Calculated properties

formula & space group & system & functional & remark & result \\
\hline
β-trisilicon tetranitride & P63/m, no. 176 & point defect B_Si, charge 0, spin 1/2, about Cs symmetry, nucleus: Si with 4 N at 1.73 to 1.75 Å, 4.13 Å from the atom with the most spin, mean of 2 alike & DD-PBE0 on HSE06 geometries & - & integrated spin magnetization in the atom's Voronoi volume 0.000 electrons \\
wurtzite ZnO & P63mc & In on Zn's site, charge +1, no free-carrier scattering, 1e20 defects/cm³ & HSE06 (partly with r2SCAN force constants) + T-matrix and Boltzmann transport & the same calculation in r2SCAN missed its lab check on dopants that give free carriers; the longest shear waves are probably too slow & average inverse relaxation time for phonon-defect scattering at 0.5 THz (mass term only) 0.0064 ns⁻¹; average inverse relaxation time for phonon-defect scattering at 1 THz (mass term only) 0.11 ns⁻¹ \\
MFM capacitor at 0 V (ferroelectric: Pca21 ZrO2 (111), both electrodes: V-terminated VN (111)) & - & 6 cation planes thick, rock-salt VN strained to fit the film, abrupt single-domain model, polarization counted from cubic fluorite & RPBE on r2SCAN+rVV10 geometries & not checked against measurements; the electrode is strained by up to 6.5%; an electrode reconstructed; the film became distorted at an interface & out-of-plane internal field E_int in the film (positive if parallel to the polarization) 1.9 MV/cm \\
process e⁻ + Mn(OH)(CO)3 → Mn(OH)(CO)2⁻ + CO (DEA, gas phase) & - & - & r2SCAN-D4//ωB97X-D3(BJ) & not checked against measurements; the double hybrid and the other functionals disagree; a ground state's spin is unsure & 0 K thermochemical threshold energy 0.42 eV \\
formation of 2 OH* from H2O* and O* on the N/Ti-terminated (100) facet of TiN & - & - & rev-vdW-DF2 & this method missed its lab check; a lower minimum lies just before the saddle; the top lies below the separated reactants or products & barrier height from the separately adsorbed reactants -0.60 eV \\
Si–Si bond cleavage in the silicon cluster model Si(SiH3)F2-SiH3 by HF2⁻ in the presence of NH4⁺ in aqueous solution & - & 3 further explicit waters, etchant at 1 mol/L, its parts already together, associative path & ωB97M-V/SMD//B3LYP-D4 & this method missed its lab check; the change with temperature is unreliable; rough, as its top isn't a saddle; B3LYP-D4 and ωB97M-V disagree, so the saddle may be misplaced & ΔG‡(80 °C, largest rise from reactants or any earlier minimum) 71.6 kJ/mol; log10 of the pseudo-first-order Eyring rate constant per bond in s⁻¹ at 80 °C and 1 mol/L preassociated etchant 2.3 \\
gas-phase reaction SiI3N(CH3)2 → SiI2N(CH3)2 + I & - & - & a collision-limit estimate on ωB97M(2)//PBE0-D3(BJ) with Lindemann falloff & not checked against measurements & decadic logarithm of the maximum rate coefficient in s⁻¹ at 300 °C in 100 Pa of N2 -9.1 \\
H-covered, 2×2-reconstructed InP(001) surface & - & reaction In(CH3)3(g) + H* → In(CH3)2* + CH4(g) (exchange with a surface group; the molecule's C atom bonds to the surface group's H atom, and the rest of the molecule stays on the surface) at a surface P atom, one H on each dimer, 1.39 nm² cell & r2SCAN+rVV10 & not checked against measurements; includes a rearrangement after desorption & energy cost of desorbing the gaseous product from the surface -0.42 eV \\
amorphous ternary oxide containing indium and zinc in a mole ratio of 1 to 5 & - & Zn atom (neighbours O at 1.97, 2.02, 2.02 and 2.22 Å; H at 1.67 Å; nearest metal Zn at 2.86 Å; 1.67 Å from the defect) at interstitial H (charge 0; as H on metal; nearest metals Zn at 1.7 Å, Zn at 1.7 Å, Zn at 2.6 Å, Zn at 2.8 Å and Zn at 2.9 Å) & HSE06 on r2SCAN geometries & a learned potential made the glass; the isotropic part lacks core polarization; this form is never the stable one in HSE06 & A_iso(⁶⁷Zn) -42.7 MHz; ⁶⁷Zn hyperfine principal value (smallest in magnitude) -27.1 MHz; principal ⁶⁷Zn hyperfine coupling constant of intermediate magnitude -40.3 MHz; largest-magnitude principal value of the ⁶⁷Zn hyperfine tensor -60.7 MHz \\
amorphous InGaZnO4 quenched at 270 K/ps & - & O atom (bonded to 2 In and 1 Ga at 1.84 to 2.14 Å), defect-free, quenched sample 5 & r2SCAN with semicore states & such values missed their lab check; a learned potential made the glass & ¹⁷O QCC (C_Q) 6.09 MHz \\
Pt & Fm-3m & intrinsic stacking fault on (111) & PBEsol on r2SCAN geometries & - & fault energy per unit area 322 mJ/m² \\
gaseous Mo(MeCp)(NO)⁺ & - & doublet, cation of: (methylcyclopentadienyl)(nitrosyl)molybdenum & ωB97X-D3(BJ) & - & Hirshfeld partial charge on molybdenum 0.74 e; MeCp Hirshfeld charge 0.35 e; Hirshfeld charge on the nitrosyl ligand -0.09 e; Hirshfeld Nα − Nβ for the Mo atom 1.60; Hirshfeld spin on the C₅H₄Me ligand 0.12; Hirshfeld spin population on the nitrosyl ligand -0.72 \\
gas-phase reaction Si(OCH3)3(CH2CH2CH3) + Si(NH2)4 → Si(NH2)(OCH3)2(CH2CH2CH3) + Si(NH2)3(OCH3) & - & second reactant: a molecular model of an amino group; surface modeled: silicon nitride & ωB97M-V//ωB97X-D3(BJ) & not checked against measurements; a lower saddle may exist & enthalpy change at 298 K from the separated reactants to the singlet activated complex of step 1 of 2 66.7 kJ/mol \\
gas-phase silylation Ta((CH3)3CN)(N(CH3)2)3 + Si2H6 → Ta((CH3)3CN)(N(CH3)2)2(SiH3) + SiH3N(CH3)2 & - & - & transition-state theory with Eckart tunneling on ωB97M-V//ωB97X-D3(BJ) & not checked against measurements & base-10 logarithm of the limiting high-pressure rate constant k∞ in cm³ molecule⁻¹ s⁻¹ at 100 °C -24.4; base-10 logarithm of the limiting high-pressure rate constant k∞ in cm³ molecule⁻¹ s⁻¹ at 200 °C -22.6; base-10 logarithm of the limiting high-pressure rate constant k∞ in cm³ molecule⁻¹ s⁻¹ at 300 °C -21.5; base-10 logarithm of the limiting high-pressure rate constant k∞ in cm³ molecule⁻¹ s⁻¹ at 400 °C -20.6 \\
aqueous cleavage of the Sb-O bond of Sb(OH)2-OSb(OH)2 (a cluster model of the native oxide of a III-V compound of Sb) by acid hydrolysis with H3O⁺ & - & 3 further explicit waters, etchant at 1 mol/L, associative path & ωB97M-V/SMD//B3LYP-D4 & this method missed its lab check; probably too high, as the hydronium must stay beside the bond & gas-phase electronic component of the free-energy barrier at 25 °C -85.8 kJ/mol; continuum solvation term of the activation Gibbs energy ΔG‡ at 25 °C 47.3 kJ/mol; ZPE contribution to ΔG‡ at 25 °C 3.4 kJ/mol; thermal contribution to the activation enthalpy (excluding zero-point energy) at 25 °C -5.1 kJ/mol; contribution of the entropy of activation to ΔG‡ at 25 °C (−TΔS‡) 66.5 kJ/mol \\
dissociation of MoF6* into MoF5* and F* on the Si-terminated (112) surface of tetragonal MoSi2 precovered with 16.9 Si/nm² & - & 1.24 nm² cell & harmonic transition-state theory on r2SCAN+rVV10//rev-vdW-DF2 & the same calculation in rev-vdW-DF2 missed its lab check on clean surfaces' barriers; the layer rearranges into a lower form than its reference; the layer has a lower arrangement that the search missed; the surface itself rearranges; counts from the reactant's rearranged layer; only an estimate, as no saddle converged; further bonds break past the saddle & base-10 logarithm of the forward reaction rate constant in s⁻¹ at 200 °C 12.5; base-10 logarithm of the forward reaction rate constant in s⁻¹ at 300 °C 12.6; base-10 logarithm of the forward reaction rate constant in s⁻¹ at 400 °C 12.7 \\
m-hafnium dioxide & - & point defect Cu_i, charge +3, atom: Hf with 7 O at 2.03 to 2.21 Å and 1 Cu at 2.58 Å, 2.6 Å from the defect & HSE06 ΔSCF on r2SCAN geometries & such values missed their lab check, which had only other elements; the frozen core may make Hf's shifts 10 to 20% too large & ΔEB(Hf 4f) relative to the perfect crystal 0.76 eV \\
4H-SiC & P63mc & Mg on Si's site next to a vacancy of C, 4H polytype, charge +1, spin 1/2, on the hexagonal site of Si and the quasi-cubic site of C, about C1 symmetry, nucleus: C with 3 Si at 1.82 to 1.84 Å and 1 Mg at 2.09 Å, 3.39 Å from the atom with the most spin & r2SCAN on HSE06 geometries & - & integrated spin magnetization in the atom's Voronoi volume 0.069 electrons \\
homolytic cleavage of the Zr–S bond in gaseous ZrS & - & - & CCSD(T)//ωB97X-D3(BJ) & not checked against measurements; some of this molecule's thresholds have a large triples correction; a ground state's spin is unsure; an atom's spin-orbit lowering may be too small & bond dissociation energy D_0 5.56 eV \\
cyclo[C(CCH2)CCHCHCH](ads) on NiSi2(111), Si-terminated & - & - & rev-vdW-DF2 & - & net adsorbate charge (Bader partitioning of the electron density) -1.66 e; adsorption-induced work function shift Δφ for a surface area of 1.15 nm² per adsorbate -0.57 eV; maximum harmonic vibrational wavenumber of the adsorbate 3130 cm^-1 \\
methyl-terminated amorphous SiO2 with residual OH (2.8 Si-CH3 and 1.4 OH per nm²), a model of SiOCH & - & reaction O-H* + Ru(EtCp)(dmpd) → O-Ru(EtCp)* + Hdmpd (Ru(EtCp)(dmpd) = (2,4-dimethylpentadienyl)(ethylcyclopentadienyl)ruthenium) at a full inhibitor layer of butylphosphonic acid (bound by BuPO3H2 + OH* → PC4H10O3* + H2O; 0.7 per nm²), 1.45 nm² cell & r2SCAN+rVV10 & not checked against measurements; one patch of a glass that a learned potential made; the slab may have a lower form; the top may be a constrained point on the way into the layer & transition-state energy relative to the separated reactants 1.34 eV; ETS(inhibited) − ETS(uninhibited), each at its best site 0.91 eV \\
gaseous ZnEt(NMe2) & - & name: (dimethylamido)(ethyl)zinc & r2SCAN-D4//ωB97X-D3(BJ) & not checked against measurements; the ion is at best metastable & adiabatic EA -0.15 eV; anion vertical electron detachment energy (VEDE) 0.76 eV \\
the reaction CpH* → (Cp)* + H* on Mo(110) & - & - & rev-vdW-DF2 & - & C–H distance in the transition state, breaking bond 1.48 angstrom; abs(ν_imag) at the TS, rigid slab 920 cm^-1; net Bader charge of the adsorbate at the transition state -1.16 e; ΔZPE‡ (forward) -0.16 eV \\
gas-phase dissociative electron attachment e⁻ + HfMeCl → HfCl⁻ + CH3 & - & - & B2GP-PLYP-D3(BJ)//ωB97X-D3(BJ) & not checked against measurements & 0 K thermochemical threshold energy 2.70 eV \\